Computed values

According to PBE, Sr2HfSnO6 in P4/mmm (remark: doubtful: it includes the strain energy of another functional's geometry) has an E_f of -2.73 eV per atom.
According to LDA, YScGaN3 in I4mm, No. 107 has an E_f of -1.51 eV per atom.
At the PET-OMat-S (machine-learned potential) level, CuNi4AlSe8 in F-43m shows an E_f of -0.33 eV per atom.
At the LDA level, Pb3Hf2SnO9 in Pm, No. 6 (remark: doubtful: it includes the strain energy of another functional's geometry) shows an E_f of -2.45 eV per atom.
According to AM05, Ca2Y2CBi2 in P-6m2, No. 187 (remark: doubtful: it includes the strain energy of another functional's geometry) has an E_f of -0.32 eV per atom.
According to MS2, rock salt germanium monosulfide has an E_f of -0.18 eV per atom. In the lab, GeS (orthorhombic, Pnma) shows a formation enthalpy of -69 kJ/mol.
At the PET-MAD-S 1.6 (machine-learned potential) level, ZnSiPBi in R3m, No. 160 shows an E_f of 0.22 eV per atom.
At the revTPSS level, LiTaSe3 in R-3c (remark: doubtful: it includes the strain energy of another functional's geometry) shows an E_f of -0.73 eV per atom.
At the PBE level, Sr2ZrNbO6 in P4/mmm, No. 123 (remark: doubtful: it includes the strain energy of another functional's geometry) shows an E_f of -3.04 eV per atom.
According to PET-OMat-S (machine-learned potential), Fe3Sn2 in R-3m has an E_f of 0.01 eV per atom.
At the SevenNet-0+D3(BJ) (machine-learned potential) level, bismuth trifluoride in Fm-3m, No. 225 (started as P-43m) shows an E_f of -2.23 eV per atom. Measurements on it find a formation enthalpy of -904 kJ/mol (cubic).
According to PBEsol, MgHg4Se3Te2 in R3m, No. 160 has an E_f of -0.33 eV per atom.
At the PBE level, Ti2NbN2 in R3m, No. 160 shows an E_f of -1.35 eV per atom.
According to vdW-DF2, MnCrTi2O6 in R3, No. 146 (remark: doubtful: it includes the strain energy of another functional's geometry) has an E_f of -2.75 eV per atom.
At the MACE-MPA-0 (machine-learned potential) level, Hf2TiVSi4 in Pmm2, No. 25 shows an E_f of -0.41 eV per atom.
At the PET-OMat-S (machine-learned potential) level, LaRhSn in P-62m, No. 189 shows an E_f of -0.89 eV per atom.
At the PBE level, BiScAl2O6 in P21/c, No. 14 (remark: doubtful: it includes the strain energy of another functional's geometry) shows an E_f of -2.48 eV per atom.
According to SevenNet-l3i5 (machine-learned potential), MgCd3Sn2O6 in P3m1 has an E_f of -1.20 eV per atom.
At the r2SCAN+rVV10 level, MgZnHf2O6 in R3, No. 146 shows an E_f of -3.17 eV per atom.
At the r2SCAN level, CsNa3S2 in C2/m, No. 12 shows an E_f of -1.22 eV per atom.
At the PBE+D3 level, indium(III) oxide in R3m, No. 160 shows an E_f of -1.50 eV per atom. Measurements on In2O3 (Ia-3) find a formation enthalpy of -930.9 kJ/mol (298 K).
According to PET-OMAD-S (machine-learned potential), BAlSb2 in R3m, No. 160 has an E_f of 0.31 eV per atom.
At the revPBE level, HfZrRu3N5 in Imm2 (remark: doubtful: it includes the strain energy of another functional's geometry) shows an E_f of -0.24 eV per atom.
According to SevenNet-l3i5+D3(BJ) (machine-learned potential), sodium bismuth sulfide in I41/amd, No. 141 has an E_f of -0.87 eV per atom.
According to PET-MAD-S 1.6 (machine-learned potential), PbGeSi6 in P3m1 has an E_f of 0.20 eV per atom.
At the LDA level, Cd2SSe in Amm2 (remark: doubtful: it includes the strain energy of another functional's geometry) shows an E_f of -0.38 eV per atom.
At the PBE level, YSi2NbO8 in I-4, No. 82 shows an E_f of -2.79 eV per atom.
According to PBE, Pr3Fe4RhB2 in P4/mbm has an E_f of -0.01 eV per atom.
At the PBE level, Ge3Si in R3m shows an E_f of 0.02 eV per atom.
At the PBE level, AuInSn in P3m1 shows an E_f of -0.12 eV per atom.
At the PBE level, Sb4Ga4P5As3 in Cm shows an E_f of 0.02 eV per atom.
According to PBEsol, ErHgSn in F-43m, No. 216 has an E_f of -0.56 eV per atom.